DFT results

Compound	System	Method	Remark	Result
a-InGaO (In:Ga = 1:5)	19 non-hydroxyl O atoms (those within 4 Å of the defect) at an O vacancy holding two H (charge +2; as one H on metal and a hydroxyl; the missing O was bonded to 3 Ga; nearest metals Ga at 2.0 Å, Ga at 2.2 Å, Ga at 2.6 Å, Ga at 3.2 Å and Ga at 3.4 Å)	DFT-r2SCAN	not checked against measurements; a learned potential made the glass; without the cell's charged background, about 0.2 eV higher per unit of positive charge	mean initial-state chemical shift in O 1s binding energy with respect to the same sites in the defect-free host 0.15 eV
1.5% biaxially compressed SiO₂/Si(001)	model's 68 O atoms bonded to two Si in the amorphous SiO2 in a stack	PBEsol on HSE06 geometries	atoms' shifts narrowly missed their lab check; one small model of the interface	mean initial-state O 1s core-level shift (CLS), referenced to the average BE inside the a-SiO₂ 0.05 eV; minimum initial-state ΔBE(O 1s) vs. mean line in the a-SiO₂ interior -0.26 eV; maximum initial-state O 1s core-level shift relative to the mean line inside the amorphous SiO₂ 0.37 eV
a-InZnO (In:Zn = 1:2)	12 O atoms (those within 4 Å of the defect) at an O vacancy (charge 0; the missing O was bonded to 3 In and 1 Zn; nearest metals In at 1.2 Å, Zn at 2.1 Å, In at 2.3 Å, In at 3.1 Å and In at 3.2 Å)	DFT-r2SCAN	not checked against measurements; a learned potential made the glass; the structure isn't a minimum in HSE06	mean initial-state chemical shift in O 1s binding energy with respect to the same sites in the defect-free host 0.07 eV
amorphous InGaZnO4 of low density (4.75 g/cm³)	16 non-hydroxyl O atoms (those within 4 Å of the defect) at an O vacancy holding two H (charge +2; as one H on metal and a hydroxyl; the missing O was bonded to 2 In, 1 Ga and 1 Zn; nearest metals Ga at 1.9 Å, In at 2.2 Å, In at 2.6 Å, Zn at 2.6 Å and Zn at 3.5 Å)	DFT-r2SCAN	not checked against measurements; a learned potential made the glass; without the cell's charged background, about 0.2 eV higher per unit of positive charge	mean initial-state chemical shift in O 1s binding energy with respect to the same sites in the defect-free host 0.32 eV
a-InGaZnO (In:Ga:Zn = 2:1:1)	13 O atoms (those within 4 Å of the defect) at an O vacancy (charge 0; the missing O was bonded to 3 In and 1 Zn; nearest metals In at 1.8 Å, In at 2.0 Å, Zn at 2.1 Å, In at 2.6 Å and Ga at 3.3 Å)	DFT-r2SCAN	not checked against measurements; a learned potential made the glass	mean initial-state chemical shift in O 1s binding energy with respect to the same sites in the defect-free host 0.07 eV
orthorhombic Hf0.5Zr0.5O2(100) on amorphous SiO2	model's 57 O atoms bonded to two Si in the amorphous SiO2 in a stack	PBEsol on HSE06 geometries	atoms' shifts narrowly missed their lab check; one small model of the interface; the alloy is an ordered stand-in; includes this model's interface dipole	mean initial-state O 1s binding-energy shift (relative to the mean line inside the orthorhombic Hf0.5Zr0.5O2) 0.06 eV; lowest initial-state O 1s binding-energy shift (relative to the mean line inside the orthorhombic Hf0.5Zr0.5O2) -0.40 eV; highest initial-state O 1s binding-energy shift (relative to the mean line inside the orthorhombic Hf0.5Zr0.5O2) 0.58 eV
a-GaZnO (Ga:Zn = 1:2)	11 O atoms (those within 4 Å of the defect) at interstitial H (charge -1; as H on metal; nearest metals Ga at 1.5 Å, Zn at 2.2 Å, Zn at 2.3 Å, Zn at 2.9 Å and Zn at 3.4 Å)	DFT-r2SCAN	not checked against measurements; a learned potential made the glass; usually not the lowest form at this charge; without the cell's charged background, about 0.2 eV higher per unit of positive charge	mean initial-state chemical shift in O 1s binding energy with respect to the same sites in the defect-free host -0.17 eV
amorphous HfO2 on amorphous InGa3Zn2O8	model's 2 O atoms bonded to two Ga and two Zn in the amorphous InGa3Zn2O8 in a stack	PBEsol on HSE06 geometries	atoms' shifts narrowly missed their lab check; one small model of the interface	mean initial-state O 1s core-level shift (CLS), referenced to the average BE inside the a-InGa₃Zn₂O₈ 0.29 eV; minimum initial-state ΔBE(O 1s) vs. mean line in the a-InGa₃Zn₂O₈ interior 0.25 eV; maximum initial-state O 1s core-level shift relative to the mean line inside the amorphous InGa₃Zn₂O₈ 0.33 eV
Ga₂O₃ in the amorphous state	12 O atoms (those within 4 Å of the defect) at an O vacancy holding one H (charge +1; as H on metal; the missing O was bonded to 3 Ga; nearest metals Ga at 1.8 Å, Ga at 1.9 Å, Ga at 2.4 Å, Ga at 3.3 Å and Ga at 3.6 Å)	DFT-r2SCAN	not checked against measurements; a learned potential made the glass; without the cell's charged background, about 0.2 eV higher per unit of positive charge	mean initial-state chemical shift in O 1s binding energy with respect to the same sites in the defect-free host 0.28 eV
a-InGaZnO (In:Ga:Zn = 3:1:1)	9 non-hydroxyl O atoms (those within 4 Å of the defect) at interstitial H (charge -1; as a hydroxyl; nearest metals In at 2.5 Å, Zn at 2.7 Å, In at 2.7 Å, In at 2.8 Å and In at 3.1 Å)	DFT-r2SCAN	not checked against measurements; a learned potential made the glass; it may ionize in a larger cell; metals trap two of the electrons, and in HSE06 such forms are almost never as stable as charge +1; includes a lasting rearrangement of the glass; without the cell's charged background, about 0.2 eV higher per unit of positive charge	mean initial-state chemical shift in O 1s binding energy with respect to the same sites in the defect-free host -0.07 eV
a-InGaZnO (In:Ga:Zn = 2:2:1)	10 non-hydroxyl O atoms (those within 4 Å of the defect) at interstitial H (charge +1; as a hydroxyl; nearest metals Ga at 2.3 Å, Ga at 2.5 Å, Ga at 2.5 Å, In at 2.6 Å and Zn at 3.0 Å)	DFT-r2SCAN	not checked against measurements; a learned potential made the glass; without the cell's charged background, about 0.2 eV higher per unit of positive charge	mean initial-state chemical shift in O 1s binding energy with respect to the same sites in the defect-free host 0.24 eV
amorphous Ga-Zn oxide (Ga:Zn = 1:1)	11 O atoms (those within 4 Å of the defect) at an O vacancy holding one H (charge -1; as H on metal; the missing O was bonded to 3 Ga; nearest metals Ga at 1.8 Å, Ga at 1.9 Å, Ga at 2.3 Å, Zn at 3.1 Å and Zn at 3.2 Å)	DFT-r2SCAN	not checked against measurements; a learned potential made the glass; metals trap two of the electrons, and in HSE06 such forms are almost never as stable as charge +1; without the cell's charged background, about 0.2 eV higher per unit of positive charge	mean initial-state chemical shift in O 1s binding energy with respect to the same sites in the defect-free host -0.21 eV